Simulation summary

compound  symmetry  case  method  remark  result
orthorhombic magnesium metagermanate (MgGeO$_3$)  Pmma  -  DFT (LDA)  doubtful: it includes the strain energy of another functional's geometry  energy relative to the R$\bar{3}$ phase 163.6 meV per atom
monoclinic CdSnS$_2$  C2/m  -2.4% biaxial strain in the (001) plane  CHGNet 0.3.0 (machine-learned potential)  -  lowest ω$_{opt}$(Γ) (< 0 if imaginary) -71.36 cm⁻¹
Sc3CoAu2  P4/mmm  on the lattice of Sc3CoPd2  DFT-PBEsol  without LO-TO splitting  top zone-centre optical mode 289 cm⁻¹
orthorhombic ScRhZn$_2$Cd$_2$  Imm2  -  HSE12  doubtful: it includes the strain energy of another functional's geometry  mixing enthalpy with respect to F$\bar{4}$3m ScRhZn$_4$ and F$\bar{4}$3m ScRhCd$_4$ 44.19 meV per atom